Calculations on CeCuGeH [P-3m1] with r²SCAN yield a N_5d(E_F) of Ce in states/(eV·Ce atom) of 0.34, a N_4f(E_F) of Ce in states/(eV·Ce atom) of 1.77, a N_3d(E_F) of Cu in states/(eV·Cu atom) of 0.097, a N_4s(E_F) of Ge in states/(eV·Ge atom) of 0.007, a N_4p(E_F) of Ge in states/(eV·Ge atom) of 0.28 and a N_1s(E_F) of H in states/(eV·H atom) of 0.027.

Calculations on Mo2OsB2 [Pnnm, #58] with r²SCAN yield a N_4d(E_F) of Mo in states/(eV·Mo atom) of 0.87, a N_5d(E_F) of Os in states/(eV·Os atom) of 0.77 and a N_2p(E_F) of B in states/(eV·B atom) of 0.10.

With r²SCAN, we obtain for Li3PrSb2 [P-3m1, #164] a N_5d(E_F) of Pr in states/(eV·Pr atom) of 0.060, a N_5s(E_F) of Sb in states/(eV·Sb atom) of 0.00 and a N_5p(E_F) of Sb in states/(eV·Sb atom) of 0.011.

With r²SCAN, we obtain for La3In2Ga2 [C2/m] a N_5d(E_F) of La in states/(eV·La atom) of 0.95, a N_4f(E_F) of La in states/(eV·La atom) of 0.064, a N_5s(E_F) of In in states/(eV·In atom) of 0.018, a N_5p(E_F) of In in states/(eV·In atom) of 0.36, a N_4s(E_F) of Ga in states/(eV·Ga atom) of 0.018 and a N_4p(E_F) of Ga in states/(eV·Ga atom) of 0.21.

With r²SCAN, we obtain for LaPtAuSn2 [P4/nmm, #129] a N_5d(E_F) of La in states/(eV·La atom) of 0.53, a N_4f(E_F) of La in states/(eV·La atom) of 0.12, a N_5d(E_F) of Pt in states/(eV·Pt atom) of 0.16, a N_5d(E_F) of Au in states/(eV·Au atom) of 0.077, a N_5s(E_F) of Sn in states/(eV·Sn atom) of 0.039 and a N_5p(E_F) of Sn in states/(eV·Sn atom) of 0.29.

With r²SCAN, we obtain for TiAl2 [I41/amd] a N_3d(E_F) of Ti in states/(eV·Ti atom) of 0.70 and a N_3p(E_F) of Al in states/(eV·Al atom) of 0.096.

With r²SCAN, we obtain for Ca2RuGaN [P4/mmm, #123] a N_3d(E_F) of Ca in states/(eV·Ca atom) of 0.15, a N_4d(E_F) of Ru in states/(eV·Ru atom) of 0.43, a N_4s(E_F) of Ga in states/(eV·Ga atom) of 0.025, a N_4p(E_F) of Ga in states/(eV·Ga atom) of 0.39 and a N_2p(E_F) of N in states/(eV·N atom) of 0.098.

Calculations on Eu2Mg17 [P6_3/mmc, #194] with r²SCAN yield a N_5d(E_F) of Eu in states/(eV·Eu atom) of 1.06 and a N_4f(E_F) of Eu in states/(eV·Eu atom) of 0.40.

With r²SCAN, we obtain for Ti5C4N [R-3m, #166] a N_3d(E_F) of Ti in states/(eV·Ti atom) of 0.27, a N_2p(E_F) of C in states/(eV·C atom) of 0.13 and a N_2p(E_F) of N in states/(eV·N atom) of 0.077.

Calculations on V2IrPd5 [Amm2, #38] with r²SCAN yield a N_3d(E_F) of V in states/(eV·V atom) of 1.26, a N_5d(E_F) of Ir in states/(eV·Ir atom) of 0.69 and a N_4d(E_F) of Pd in states/(eV·Pd atom) of 0.39.

Calculations on Mg2NiRh [P4/mmm, #123] with r²SCAN yield a N_3d(E_F) of Ni in states/(eV·Ni atom) of 0.66 and a N_4d(E_F) of Rh in states/(eV·Rh atom) of 0.38.

Calculations on Mg4Pt3Au [P4/mmm, #123] with r²SCAN yield a N_5d(E_F) of Pt in states/(eV·Pt atom) of 0.12 and a N_5d(E_F) of Au in states/(eV·Au atom) of 0.052.